zinc oxide (ZnO) (P63mc) (wurtzite, (0001)[2-1-10] shear, all other stress components relaxed) was studied in HSE06 on r2SCAN geometries (remark: on a coarse k-mesh that may miss the band edges), where its Eg at the highest stress reached with r2SCAN equals 2.27 eV.
An ordered substitutional alloy with O occupying 1/16 of the Si sites in Si (Fd-3m) (charge-neutral Si15O supercell, space group Imm2, [111] tensile loading, all other stresses zero) was studied in HSE06 on r2SCAN geometries (remark: the cell distorts with no load, and only one orientation of that was followed; on a coarse k-mesh that may miss the band edges), where its bandgap between the highest occupied and lowest unoccupied states at the maximum of the r2SCAN stress–strain curve (zero if the guest species contributes free carriers) equals 0.39 eV.
An ordered substitutional alloy with Sc occupying 1/4 of the Al sites in aluminum nitride (AlN) (P63mc) (hexagonal wurtzite, P3m1-symmetric Al3ScN4 cell with no net charge, containing pure Sc (0001) atomic layers, stretched along [0001], free of lateral and shear stress) was studied in HSE06 on r2SCAN geometries (remark: on a coarse k-mesh that may miss the band edges), where its bandgap between the highest occupied and lowest unoccupied states at the maximum of the r2SCAN stress–strain curve (zero if the guest species contributes free carriers) equals 2.93 eV.
An ordered substitutional alloy with Ga occupying 1/4 of the In sites in indium phosphide (InP) (F-43m) (In3GaP4 (P-43m), uncharged cell, stretched in the [111] direction with all other strains free to relax) was studied in DFT (r2SCAN) (remark: on a k-mesh that may miss the band edges), where its calculated Eg at a tensile strain of 0% (highest filled to lowest empty state, 0 if the impurity supplies carriers) equals 1.20 eV, its calculated Eg at a tensile strain of 1% (highest filled to lowest empty state, 0 if the impurity supplies carriers) equals 1.14 eV, its calculated Eg at a tensile strain of 2.5% (highest filled to lowest empty state, 0 if the impurity supplies carriers) equals 1.02 eV, its calculated Eg at a tensile strain of 5% (highest filled to lowest empty state, 0 if the impurity supplies carriers) equals 0.80 eV, its calculated Eg at a tensile strain of 7.5% (highest filled to lowest empty state, 0 if the impurity supplies carriers) equals 0.55 eV and its calculated Eg at a tensile strain of 10% (highest filled to lowest empty state, 0 if the impurity supplies carriers) equals 0.31 eV.
magnesium oxide (MgO) (Fm-3m) (under (111)[11-2] shear, all other stress components relaxed) was studied in DFT (r2SCAN) (remark: on a k-mesh that may miss the band edges), where its calculated band gap at 17.5% shear strain equals 4.81 eV.
Within HSE06 on r2SCAN geometries, Al2O3 (R-3c) (corundum-type structure, in biaxial tension in (11-20), equal strains in the plane, free along its normal) (remark: past the first instability in r2SCAN; on a coarse k-mesh that may miss the band edges) is found to have an Eg at the highest stress reached with r2SCAN of 5.16 eV.
Within HSE06 on r2SCAN geometries, SiO2 (P3121) (low-quartz structure, tension ∥ [0001], all other σij = 0) (remark: past the first instability in r2SCAN; on a coarse k-mesh that may miss the band edges) is found to have an Eg at the highest stress reached with r2SCAN of 2.02 eV.
lithium tantalum oxide (LiTaO3) (R3c) (LiNbO3-type, (0001)[2-1-10] shear, other stress components relaxed) was studied in HSE06 on r2SCAN geometries (remark: on a coarse k-mesh that may miss the band edges), where its Eg at the highest stress reached with r2SCAN equals 5.46 eV.
GaN (P63mc) (wurtzite structure, under a constant hydrostatic pressure of 4 GPa, in tension along [0001], other stresses relaxed, stress and strain counted from the hydrostatic state) was studied in HSE06 on r2SCAN geometries (remark: on a coarse k-mesh that may miss the band edges), where its Eg at the highest stress reached with r2SCAN equals 1.61 eV.
barium titanium oxide (BaTiO3) (P4mm) (tetragonal perovskite structure, in shear on (001) along [010], other stresses relaxed) was studied in HSE06 on r2SCAN geometries (remark: in r2SCAN the structure is unstable, or nearly so, even before it's strained; on a coarse k-mesh that may miss the band edges), where its Eg at the highest stress reached with r2SCAN equals 3.79 eV.
Cleavage fracture on (10-10) planes in BN (P63/mmc) (layered hexagonal phase, interplanar spacing of 1.44 Å at the cut, mixed B/N termination on both faces) was studied in r2SCAN+rVV10 (remark: on a k-mesh that may miss the band edges), where its calculated energy gap Eg with the separation across the cleavage plane rigidly increased by 0.15 Å equals 4.55 eV, its calculated energy gap Eg with the separation across the cleavage plane rigidly increased by 0.3 Å equals 4.05 eV, its calculated energy gap Eg with the separation across the cleavage plane rigidly increased by 0.45 Å equals 3.60 eV, its calculated energy gap Eg with the separation across the cleavage plane rigidly increased by 0.6 Å equals 3.27 eV, its calculated energy gap Eg with the separation across the cleavage plane rigidly increased by 0.8 Å equals 2.91 eV and its calculated energy gap Eg with the separation across the cleavage plane rigidly increased by 1.05 Å equals 2.15 eV.
the Σ3 (112)[1-10] symmetric tilt grain boundary in diamond-cubic Ge was studied in hybrid DFT (HSE06) (remark: from thin grains and few k-points, so it can be tenths of an eV off), where its calculated band-gap energy equals 1.02 eV, its highest occupied level vs. bulk VBM equals -0.28 eV and its lowest unoccupied level relative to the bulk conduction band minimum equals 0.02 eV.
Within HSE06 on r2SCAN geometries, calcium fluoride (CaF2) (Fm-3m) (CaF2 prototype, tensile axis ∥ [111], all other σij = 0) (remark: past the first instability in r2SCAN; on a coarse k-mesh that may miss the band edges) is found to have an Eg at the highest stress reached with r2SCAN of 9.23 eV.
Within rev-vdW-DF2, free-standing monolayer MoS2 (2H) under 2% biaxial tension is found to have a calculated energy gap of 1.31 eV.
Within hybrid DFT (HSE06), the (-122) twin boundary in monoclinic HfO2 (remark: from thin grains and few k-points, so it can be tenths of an eV off; the two grains' band edges are offset, which narrows the gap) is found to have a calculated band-gap energy of 5.45 eV, a highest occupied level vs. bulk VBM of 0.03 eV and a lowest unoccupied level relative to the bulk conduction band minimum of 0.08 eV.
Within DFT-PBEsol, the β-Ga2O3 twin boundary with twin plane (112) (remark: from thin grains and few k-points, so it can be tenths of an eV off; the two grains' band edges are offset, which narrows the gap) is found to have a calculated band-gap energy of 1.83 eV.
SiC (P63mc) (4H, uniaxial tensile stress along [2-1-13]) was studied in DFT (r2SCAN) (remark: on a k-mesh that may miss the band edges), where its calculated energy gap Eg at tensile strain ε = 12.5% equals 1.55 eV, its calculated energy gap Eg at tensile strain ε = 15% equals 1.40 eV, its calculated energy gap Eg at tensile strain ε = 16.5% equals 1.34 eV, its calculated energy gap Eg at tensile strain ε = 17.5% equals 1.32 eV, its calculated energy gap Eg at tensile strain ε = 18.8% equals 1.34 eV and its calculated energy gap Eg at tensile strain ε = 20% equals 1.37 eV.
Within dielectric-dependent range-separated hybrid r2SCAN, free-standing monolayer 2H-MoSe2 is found to have a calculated energy gap of 2.44 eV.
Within DFT (r2SCAN), C (Fd-3m) ((111)[11-2] shear at a constant hydrostatic pressure of 4 GPa, other stress components relaxed, stress and strain relative to the hydrostatic state) (remark: on a k-mesh that may miss the band edges) is found to have a calculated band gap at 0% shear strain of 4.38 eV, a calculated band gap at 1.4% shear strain of 4.09 eV, a calculated band gap at 3.5% shear strain of 3.65 eV, a calculated band gap at 7% shear strain of 2.88 eV, a calculated band gap at 10.5% shear strain of 2.09 eV and a calculated band gap at 14% shear strain of 1.27 eV.
GaAs (F-43m) (in uniaxial strain normal to (100), lateral lattice held) was studied in DFT (r2SCAN) (remark: on a coarse k-mesh that may miss the band edges), where its Eg at the highest stress reached with r2SCAN equals 0.00 eV.
free-standing monolayer 1T-ZrSe2 was studied in G0W0 from r2SCAN, where its calculated energy gap equals 1.74 eV.
Si3N4 (P63/m) (β-Si3N4 prototype, stretched along [0001] with all other strains free to relax) was studied in HSE06 on r2SCAN geometries (remark: on a coarse k-mesh that may miss the band edges), where its Eg at the highest stress reached with r2SCAN equals 2.61 eV.
the (212) twin boundary in rutile SnO2 was studied in DFT (r2SCAN) (remark: from thin grains and few k-points, so it can be tenths of an eV off; the two grains' band edges are offset, which narrows the gap), where its calculated band-gap energy equals 1.64 eV.
Within G0W0 from r2SCAN, free-standing monolayer 1T-SnS2 is found to have a calculated energy gap of 3.38 eV.